Calculated properties

[DD-r²SCAN] diamond cubic Si [Fd-3m], interstitial C next to interstitial N, in its lowest form at each charge: trap level E_t − E_v (0/-) = 0.81 eV, pressure coefficient of ε(0/-1) − E_V = -8 meV/GPa, pressure coefficient of E_C − ε(0/-1) = -9 meV/GPa
[DFT (r2SCAN)] wurtzite AlN [P6_3mc, no. 186], Si substituting for N (SiN), ground-state configuration in each charge state (remark: not checked against measurements): trap level E_t − E_v (+/0) = 1.76 eV, pressure coefficient of ε(+1/0) − E_V = 9 meV/GPa, pressure coefficient of E_C − ε(+1/0) = 33 meV/GPa; vs lab value: AlN (P63mc): defect level below the conduction band 0.32 eV (for Si, donor, activation energy, Hall effect)
[hybrid DFT (HSE06)] Au substituting for Mo in free-standing monolayer 2H-MoSe2 (remark: such values missed their lab check): trap level E_t − E_v (2+/+) = -0.46 eV, trap depth E_c − E_t (2+/+) = 2.44 eV, CTL (+2/+1) w.r.t. vacuum = -6.18 eV, trap level E_t − E_v (+/0) = 0.47 eV, trap depth E_c − E_t (+/0) = 1.51 eV, CTL (+1/0) w.r.t. vacuum = -5.25 eV
[hybrid DFT (HSE06)] monoclinic HfO2 [P21/c], Ba on Hf's site (remark: the host's gap may be too narrow): trap level E_t − E_v (-/2-) = 1.50 eV, trap depth E_c − E_t (-/2-) = 4.18 eV
[DD-r²SCAN] diamond-cubic Ge [Fd-3m, no. 227], S at a substitutional site (SGe), net spin moment: 0 μB for charge +2, 1 μB for charge +1: trap level E_t − E_v (2+/+) = 0.19 eV, trap depth E_c − E_t (2+/+) = 0.52 eV; vs lab value: Ge (Fd-3m): defect level below the conduction band 590 meV (for S, double donor, singly ionised state D+ (+/++), substitutional), defect level below the conduction band 280 meV (for S, double donor, neutral state D0 (0/+), substitutional)
[G₀W₀@r²SCAN + r²SCAN relaxation energies] cubic CdS [F-43m, no. 216], C substituting for Cd (CCd) (remark: not converged with the cell's size; not checked against measurements): trap level E_t − E_v (2+/+) = 1.34 eV, trap level E_t − E_v (+/0) = 1.72 eV
[hybrid DFT (HSE06)] rutile MgF2 [P4_2/mnm, no. 136], Ge substituting for Mg (GeMg) (remark: the host's gap may be too narrow): trap level E_t − E_v (2+/0) = 4.52 eV, trap depth E_c − E_t (2+/0) = 4.95 eV, trap level E_t − E_v (0/-) = 8.92 eV, trap depth E_c − E_t (0/-) = 0.55 eV
[HISS] 4H-SiC [P6_3mc, no. 186], Be substituting for Si (BeSi), Si(h) site, total magnetization 1 μ_B (q = -1) and 0 μ_B (q = -2) (remark: this method missed its lab check): trap level E_t − E_v (-/2-) = 1.48 eV, trap depth E_c − E_t (-/2-) = 2.20 eV; vs lab value: SiC (phase not stated): defect level above the valence band 0.62 eV (for Be, acceptor, second of two levels, thermal activation energy at low concentration), defect level above the valence band 0.42 eV (for Be, Hall mobility, acceptor, one of two levels of double acceptor, simplified analysis, Hall measurements)
[r²SCAN+rVV10 with HSE06 band edges] zinc-blende GaSb, H interstitial defect (H_i) (remark: an unsure finite-size correction; spin-orbit coupling matters here, and is left out): trap level E_t − E_v (+/-) = 0.42 eV, trap depth E_c − E_t (+/-) = 0.46 eV
[r²SCAN with HSE06 band edges] LiNbO3-type LiTaO3, Ru interstitial defect (Ru_i) (remark: a lower state may be missing; less sure for a partly filled d or f shell; an unsure finite-size correction; the host's gap is unsure): trap level E_t − E_v (5+/4+) = 1.68 eV, trap depth E_c − E_t (5+/4+) = 3.76 eV, trap level E_t − E_v (4+/3+) = 2.41 eV, trap depth E_c − E_t (4+/3+) = 3.03 eV
[PBEsol on r²SCAN geometries] an extra Sr atom in organosilicate glass (SiCOH) with two methyl groups to three Si, mean over cells' lowest sites (remark: not checked against measurements; the glass is a bond-switching model): trap level E_t − E_v (2+/0) = 3.37 eV
[DFT (r2SCAN)] α-quartz SiO2, Be substituting for Si (BeSi), net spin moment: 0 μB for charge 0, 1 μB for charge -1 (remark: the spin is unsure; this method missed its lab check): trap level E_t − E_v (0/-) = 0.99 eV, trap depth E_c − E_t (0/-) = 5.62 eV
[DFT (r2SCAN)] beta-Si3N4 [P63/m], P on Si's site next to P on Si's site, in its lowest form at each charge (remark: the pair may not be bound; not checked against measurements): trap level E_t − E_v (2+/0) = 2.22 eV, pressure coefficient of ε(+2/0) − E_V = 13 meV/GPa, pressure coefficient of E_C − ε(+2/0) = 1 meV/GPa
[DFT (r2SCAN)] substitutional N on the O site in amorphous In-Ga-O (In:Ga = 3:1), O site originally coordinated by two Ga at 1.93 and 1.93 Å and one In at 2.13 Å (remark: a learned potential made the glass; not checked against measurements, and a related check on crystals missed; one site in one model): trap level E_t − E_v (+/-) = 1.07 eV
[G₀W₀@r²SCAN + r²SCAN+rVV10 relaxation energies] 2H-MoS2 [P63/mmc], Ni on Mo's site (remark: less sure for a partly filled d or f shell; a lower state may be missing; not converged with the cell's size; not checked against measurements): trap level E_t − E_v (0/-) = 0.52 eV
[dielectric-dependent range-separated hybrid r²SCAN] Mo-for-Zr substitution in a freestanding 1T-phase ZrS2 monolayer (remark: such values missed their lab check): trap level E_t − E_v (2+/+) = 0.50 eV, trap depth E_c − E_t (2+/+) = 2.36 eV, CTL (+2/+1) w.r.t. vacuum = -7.01 eV, trap level E_t − E_v (+/0) = 0.90 eV, trap depth E_c − E_t (+/0) = 1.96 eV, CTL (+1/0) w.r.t. vacuum = -6.61 eV